Calculated properties

Task: estimate the DFT-HSE06 result for a (001) film of PtCu2 (about 11 Å thick).
Answer: density of states N(E) averaged over approximately EF ± 0.2 eV 0.301 states/eV per atom

Q: What does DFT-PBEsol give for a rhombohedral Cu2NiPd(10-10) slab (space group R-3m, #166) (6.0 Å slab) (remark: doubtful)?
A: The spin polarization near the Fermi level is -41.90 %.

Q: What does PET-MAD-S 1.6 (machine-learned potential) give for a tetragonal AlRu4Ti5(110) slab (space group P4/mmm, #123) (6.5 Å slab)?
A: The surface energy γ is 2.47 J m-2.

Q: What does PET-MAD-S 1.6 (machine-learned potential) give for monoclinic CaK8Se9 (space group Cm, #8) (two solute atoms far from each other)?
A: The pair interaction energy E_int (negative values indicate attraction) is -0.073 eV.